With r2SCAN + Boltzmann transport with a constant mean free path, we obtain for hexagonal Mg2Ga in P-62c, no. 190 (at the r2SCAN equilibrium geometry) (remark: this method missed its lab check; the bands' parts of the mean Hall coefficient nearly cancel, so unequal scattering could change even its sign) an ordinary Hall coefficient for B ∥ a and ω_cτ ≪ 1 at 295 K (R_H < 0 for electrons) of 0.198 ×10⁻¹⁰ m³/C, an ordinary Hall coefficient R_0 in the low-field limit (T = 295 K, H ∥ c, negative for electrons) of 2.60 ×10⁻¹⁰ m³/C and an ordinary R_H at 295 K (low-field limit, directional average, negative if electron-like) of 0.998 ×10⁻¹⁰ m³/C.
Calculations on monoclinic La7Os4C9 in C2/m, no. 12 (structure optimized with r2SCAN, axes chosen so that a > c > b) with HSE06 + Boltzmann transport with a constant relaxation time (remark: the same calculation in r2SCAN missed its lab check on Hall coefficients for a constant mean free path) yield an ordinary R_H at 295 K (low-field limit, directional average, negative if electron-like) of 9.96 ×10⁻¹⁰ m³/C.
Calculations on rhombohedral Zr2Be17 in R-3m, no. 166 (at the r2SCAN equilibrium geometry) with LAK + Boltzmann transport with a constant relaxation time (remark: the same calculation in r2SCAN missed its lab check on Hall coefficients for a constant mean free path) yield an ordinary Hall coefficient for B ∥ a and ω_cτ ≪ 1 at 295 K (R_H < 0 for electrons) of 2.30 ×10⁻¹⁰ m³/C, an ordinary Hall coefficient R_0 in the low-field limit (T = 295 K, H ∥ c, negative for electrons) of 1.29 ×10⁻¹⁰ m³/C and an ordinary R_H at 295 K (low-field limit, directional average, negative if electron-like) of 1.97 ×10⁻¹⁰ m³/C.
Calculations on tetragonal Y5Ni2Bi in I4/mcm, no. 140 (at the r2SCAN equilibrium geometry) with r2SCAN with spin–orbit coupling + Boltzmann transport with a constant mean free path (remark: the same calculation in r2SCAN missed its lab check) yield an ordinary Hall coefficient for B ∥ a and ω_cτ ≪ 1 at 295 K (R_H < 0 for electrons) of 3.03 ×10⁻¹⁰ m³/C, an ordinary Hall coefficient R_0 in the low-field limit (T = 295 K, H ∥ c, negative for electrons) of -6.71 ×10⁻¹⁰ m³/C and an ordinary R_H at 295 K (low-field limit, directional average, negative if electron-like) of -0.216 ×10⁻¹⁰ m³/C.